DFT results

When Hf<sub>6</sub>InGaN (F-43m) is calculated with LAK, the density of states within about 0.2 eV of the Fermi energy is 0.791 states/eV per atom.
When Sc6MgZnO2 (Fm-3m) (+1.6% biaxial strain in the (110) plane) is calculated with HSEsol, the density of states within about 0.2 eV of the Fermi energy is 0.407 states/eV per atom, the energy relative to the unstrained structure is 6.344 meV atom⁻¹ and the average in-plane stress (tensile positive) is 3.670 GPa.
We ran DFT (r2SCAN) on CsCl-type TiPd (at 2.5 GPa) and found that its density of states within about 0.2 eV of the Fermi energy is 1.451 states/eV per atom and its Fermi-surface average of v<sub>F</sub> is 3.718 10⁵ m/s.
When Ti2InN (P63/mmc) (+3% biaxial strain in the (0001) plane, other dimensions held) is calculated with DFT (r2SCAN), the density of states within about 0.2 eV of the Fermi energy is 0.620 states/eV per atom, the energy relative to the unstrained structure is 21.91 meV atom⁻¹ and the average in-plane stress (tensile positive) is 7.582 GPa.
When γ-iron disilicide (+0.5% biaxial strain in the (111) plane) is calculated with vdW-DF-cx, the density of states within about 0.2 eV of the Fermi energy is 0.878 states/eV per atom, the Fermi-surface average of v<sub>F</sub> is 4.035 10⁵ m/s, the energy relative to the unstrained structure is 0.311 meV atom⁻¹ and the average in-plane stress (tensile positive) is 0.607 GPa.
When Pd3Co2In2 (C2/m) (-1.5% biaxial strain in the (100) plane) is calculated with MVS (remark: doubtful: the average over energy may be far from the value at the Fermi level itself, and can even change the other way), the density of states within about 0.2 eV of the Fermi energy is 0.756 states/eV per atom.
When WPt<sub>2</sub>Co (Cmcm) is calculated with AM05, the density of states within about 0.2 eV of the Fermi energy is 0.921 states/eV per atom, the spin polarization P close to the Fermi level is -28.15 % and the largest local magnetic moment (spin contribution) is 0.356 Bohr magnetons.
When Ti<sub>4</sub>FeC<sub>2</sub>N<sub>3</sub> (R3m) is calculated with DFT (r2SCAN), the density of states within about 0.2 eV of the Fermi energy is 0.183 states/eV per atom.
We ran DFT (r2SCAN) on Hf<sub>2</sub>Ti<sub>2</sub>PdCu (Cmmm) and found that its density of states within about 0.2 eV of the Fermi energy is 0.601 states/eV per atom.
We ran PBEsol+SOC on Co7Au (Fm-3m) (on the lattice of Co7Cu) and found that its density of states within about 0.2 eV of the Fermi energy is 1.141 states/eV per atom, its largest local magnetic moment (spin contribution) is 1.613 Bohr magnetons and its max. abs. orbital moment on a single atom is 0.066 Bohr magnetons.
When LaGa (Pm-3m) is calculated with vdW-DF3-opt2, the density of states within about 0.2 eV of the Fermi energy is 0.648 states/eV per atom and the Fermi-surface average of v<sub>F</sub> is 3.507 10⁵ m/s.
When Fe<sub>5</sub>Pt<sub>4</sub>Ni (P4/mmm) (+1.5% uniaxial strain along [001]) is calculated with DFT (PBEsol), the density of states within about 0.2 eV of the Fermi energy is 0.665 states/eV per atom, the spin polarization P close to the Fermi level is -39.49 %, the largest local magnetic moment (spin contribution) is 2.882 Bohr magnetons and the uniaxial stress σ (positive in tension) is 3.487 GPa.
We ran DFT (LDA) on ZrMnPd<sub>6</sub> (P4/mmm) (on the lattice of TaMnPd6) and found that its density of states within about 0.2 eV of the Fermi energy is 0.559 states/eV per atom, its spin polarization P close to the Fermi level is 7.93 % and its largest local magnetic moment (spin contribution) is 3.648 Bohr magnetons.
We ran hybrid DFT (HSE06) on W<sub>3</sub>Pt (Pm-3n) (on the lattice of V3Pt) (remark: doubtful) and found that its density of states within about 0.2 eV of the Fermi energy is 0.543 states/eV per atom.
We ran HISS on DyLi<sub>2</sub>Pb (Fm-3m) (remark: doubtful: the run may have ended in a false, metastable or unconverged electronic or spin state) and found that its density of states within about 0.2 eV of the Fermi energy is 2.186 states/eV per atom, its spin polarization P close to the Fermi level is -86.54 % and its largest local magnetic moment (spin contribution) is 4.599 Bohr magnetons.
When La<sub>5</sub>CoSn (P4/mmm) (-1.2% biaxial strain in the (001) plane) is calculated with hybrid DFT (HSE06), the density of states within about 0.2 eV of the Fermi energy is 0.757 states/eV per atom.
We ran hybrid DFT (HSE06) on FeTlAl (I4mm) and found that its density of states within about 0.2 eV of the Fermi energy is 0.283 states/eV per atom, its spin polarization P close to the Fermi level is 15.11 % and its largest local magnetic moment (spin contribution) is 2.722 Bohr magnetons.
We ran PBEsol+SOC on inverse Heusler Fe<sub>2</sub>CoGe and found that its density of states within about 0.2 eV of the Fermi energy is 0.487 states/eV per atom, its largest local magnetic moment (spin contribution) is 2.619 Bohr magnetons and its max. abs. orbital moment on a single atom is 0.051 Bohr magnetons.
When CaCuF<sub>6</sub> (R-3) is calculated with DFT (r2SCAN) (remark: doubtful: the average over energy may be far from the value at the Fermi level itself, and can even change the other way), the density of states within about 0.2 eV of the Fermi energy is 0.646 states/eV per atom.
When MnFeZrGe2 (#119) (+3% biaxial strain in the (110) plane) is calculated with MVS, the density of states within about 0.2 eV of the Fermi energy is 0.425 states/eV per atom, the spin polarization P close to the Fermi level is -28.74 % and the largest local magnetic moment (spin contribution) is 3.211 Bohr magnetons.
When Sr2MoAgO6 (C2/m) (on the lattice of Ba2MoAgO6) is calculated with DFT (r2SCAN), the density of states within about 0.2 eV of the Fermi energy is 0.459 states/eV per atom.
We ran DFT (LDA) on Zr<sub>2</sub>PdCu (P4/mmm) (+1% uniaxial strain along [110]) and found that its density of states within about 0.2 eV of the Fermi energy is 1.100 states/eV per atom and its Fermi-surface average of v<sub>F</sub> is 3.302 10⁵ m/s.
We ran DFT (PBEsol) on RbAgCu<sub>2</sub>H<sub>4</sub> (F-43m) and found that its density of states within about 0.2 eV of the Fermi energy is 0.079 states/eV per atom.
We ran DFT (r2SCAN) on Zn<sub>4</sub>Pd<sub>2</sub>GaAl (P-6m2) and found that its density of states within about 0.2 eV of the Fermi energy is 0.216 states/eV per atom.